First-principles data

Calculations on LiTaO₃ in No. 15 with PBE yield a shortest distance from Li to its first shell of neighbours of 2.015 Å and a longest distance from Li to its first shell of neighbours of 2.265 Å.

With PBE, we obtain for Li₂TaNbO₆ in No. 5 a shortest distance from Li to its first shell of neighbours of 2.050 Å and a longest distance from Li to its first shell of neighbours of 2.085 Å.

With PBEsol, we obtain for Li2GaAlO4 in C2/m a shortest distance from Li to its first shell of neighbours of 2.086 Å and a longest distance from Li to its first shell of neighbours of 2.171 Å.

With PBE+D3(BJ), we obtain for Li2TeO3 in C2/c a shortest distance from Li to its first shell of neighbours of 1.924 Å and a longest distance from Li to its first shell of neighbours of 1.986 Å.

With PBE, we obtain for LiMnO₂ in No. 13 a shortest distance from Li to its first shell of neighbours of 2.050 Å and a longest distance from Li to its first shell of neighbours of 2.350 Å.

Calculations on LiAgFeTe₂ in No. 12 with PBEsol (remark: not the ground state) yield a shortest distance from Li to its first shell of neighbours of 2.683 Å and a longest distance from Li to its first shell of neighbours of 2.683 Å.

Calculations on Li₂NiTiS₄ in No. 10 with PBEsol yield a shortest distance from Li to its first shell of neighbours of 2.485 Å and a longest distance from Li to its first shell of neighbours of 2.971 Å.

Calculations on Li₆Hf₂O₇ in No. 15 with PBE yield a shortest distance from Li to its first shell of neighbours of 1.949 Å and a longest distance from Li to its first shell of neighbours of 2.389 Å.

Calculations on Li₂CoRhO₄ in No. 12 with PBE yield a shortest distance from Li to its first shell of neighbours of 2.091 Å and a longest distance from Li to its first shell of neighbours of 2.281 Å.

Calculations on LiNbO3 in P21/c with PBEsol yield a shortest distance from Li to its first shell of neighbours of 1.905 Å and a longest distance from Li to its first shell of neighbours of 2.249 Å.